Calculated properties

Q: What does harmonic transition-state theory on r²SCAN+rVV10//rev-vdW-DF2 give for *CHCHCHC → *CCHCHC + *H over Co(0001) (remark: the same calculation in rev-vdW-DF2 missed its lab check on barriers; its magnetic state may differ from rev-vdW-DF2's)?
A: The log10(k_1/s⁻¹), forward step, T = 200 °C is 8.1, the log10(k_1/s⁻¹), forward step, T = 300 °C is 9.0, the log10(k_1/s⁻¹), forward step, T = 400 °C is 9.7 and the log10 of the site-normalized backward rate constant in s⁻¹ at unit coverages, 300 °C is 8.9.

Q: What does ωB97M-V//r²SCAN+rVV10 give for acetic acid adsorbed on hydroxylated monoclinic HfO2(-111), with 2.3 terminal OH, 2.3 bridging OH and 2.3 H2O per nm² (coverage 0.76 per nm², reacted: split into C2H3O2 (on Hf) and H (on O), 1 O-H bond opened) (remark: not checked against measurements; other products may be lower)?
A: The ΔE_ads, reactive, from the gas phase (exothermic < 0) is -1.72 eV.

Q: What does PBEsol ΔSCF on r²SCAN+rVV10 geometries give for a C atom (in C5H9O2; bonded to 2 O and C) of reacted tBuCOOH (split into C5H9O2 (on Si) and H (on O)) on dehydrated a-SiO2 surface carrying free OH groups (1.4 per nm²) alongside strained, exposed Si atoms (surface coverage 0.69 nm⁻²) (remark: not checked against measurements; one small patch, and a learned potential made the glass; the surface is metastable, as it has a lower form; other products may be lower; less sure, as electrons probably drifted into a level that the hole pulls down)?
A: The core-level C 1s binding-energy shift (relative to C bonded to 2 O and C in gaseous tBuCOOH) is 0.11 eV.

Q: What does ωB97M-V//ωB97X-D3(BJ) give for the gas-phase release of a singly charged chlorine cation from ScCl3(OH2)⁺ to form ScCl2(OH2) (remark: not checked against measurements)?
A: The energy of dissociation at 0 K is 7.91 eV.

Task: estimate the harmonic transition-state theory on RPBE//rev-vdW-DF2 result for splitting of chemisorbed HF into fluorine and hydrogen adatoms on Ir(211) pre-covered by fluorine at 14.6 atoms/nm² (slab area 1.09 × 10⁻¹⁴ cm² per cell) (remark: the layer has a lower arrangement that the search missed; the layer rearranges into a higher form than its reference, and a lower one may exist; only an estimate, as no saddle converged).
Answer: log₁₀ of the reaction probability per gas-surface collision at 300 °C, without blocking by the layer -21.0

Task: estimate the r²SCAN+rVV10 result for Sr-doped polar orthorhombic Hf0.5Zr0.5O2 (Pca2₁) with Sr on 3.12% of cation sites and charge-compensating vacancies on 1.56% of O sites ((111) film, +2% epitaxial strain, one Zr16Hf15SrO63 SQS supercell) (remark: not checked against measurements).
Answer: a lattice parameter 5.305 angstrom, b-axis lattice parameter 5.089 angstrom and c 5.119 angstrom

Task: estimate the r²SCAN+rVV10 result for an F atom (bonded to C; one of 3 alike) of intact adsorbed CF3COOH on clean C54 TiSi2(001) surface (surface coverage 0.64 nm⁻²) (remark: the thin slab distorts; the surface is metastable, as it has a lower form).
Answer: F-C bond distance 1.34 angstrom and height above the topmost non-hydrogen atom of the adsorbate-free surface 3.2 angstrom

Q: What does DFT (r2SCAN) give for an In atom (bonded to 5 O; 2.74 Å from the defect) at interstitial H (charge -1; as a hydroxyl; nearest metals Ga at 2.3 Å, In at 2.4 Å, In at 2.6 Å, Zn at 2.7 Å and In at 2.7 Å) in amorphous In-Ga-Zn oxide (In:Ga:Zn = 4:1:1) (remark: such values missed their lab check, which had only other elements; a learned potential made the glass; metals trap two of the electrons, and in HSE06 such forms are almost never as stable as charge +1)?
A: The ¹¹⁵In quadrupolar coupling constant C_Q is -202 MHz and the asymmetry parameter of the nuclear quadrupole interaction is 0.83.

Q: What does r²SCAN+rVV10 give for the etch step (*N)2(*NH)SiF + HCl(g) + NH3(g) → (*N)2SiClF···*NH2 + NH3(g) (HCl adding across the Si-N back bond (to *NH), with NH3 as the proton's relay) on β-phase Si3N4 (0001) surface functionalized with NH2 at 6.0 groups/nm² and NH at 6.0 groups/nm² (simulation box with 1.50 nm² in-plane area)?
A: The calculated E_gap (thin slab, incl. surface states, before reaction) is 3.86 eV and the calculated post-step slab gap (thin slab, incl. surface states, free of gaseous products) is 3.92 eV.

Task: estimate the PBEsol + Landauer transport result for Sn at the Σ5 symmetric tilt GB in bcc Mo with boundary plane (310) and tilt axis [001] (occupying Mo lattice sites, 3.19 solutes per nm²) (remark: the same calculation in r2SCAN missed its lab check on pure metals' clean boundaries; may not be converged).
Answer: added area-specific resistance vs. the undoped boundary 0.382 fΩ m², area-specific resistance 1.02 fΩ m², electron reflection coefficient R (mean) 56.4 % and Landauer conductance per unit cross-sectional area 0.5528 ×10¹⁵ S/m²

Task: estimate the DFT (r2SCAN) result for an O atom (bonded to 1 In, 1 Ga and 1 Zn; 2.70 Å from the defect) (the higher in coupling of 2 such) at an O vacancy holding one H (charge -1; as H on metal; the missing O was bonded to 1 In and 2 Ga; nearest metals Ga at 1.6 Å, Ga at 1.8 Å, In at 2.3 Å, Zn at 3.2 Å and Zn at 3.2 Å) in amorphous InGaZnO4 with a low mass density of 4.75 g cm⁻³ (remark: such values missed their lab check; a learned potential made the glass; metals trap two of the electrons, and in HSE06 such forms are almost never as stable as charge +1).
Answer: NQCC C_Q for ¹⁷O 5.27 MHz and asymmetry parameter of the nuclear quadrupole interaction 0.03

Q: What does PBEsol on HSE06 geometries give for the N_{O} defect in monoclinic zirconium dioxide [P21/c, monoclinic] (charge 0, spin 1/2, on the O site with 3 Zr at a mean 2.09 Å, about C1 symmetry, nucleus: Zr with 6 O at 2.05 to 2.27 Å and 1 N at 2.12 Å, 2.12 Å from the atom with the most spin) (remark: this charge is never the stable one; the isotropic part is numerically unsure by about 3 MHz; the isotropic part lacks core polarization)?
A: The isotropic hyperfine parameter a for zirconium-91 is 11.2 MHz.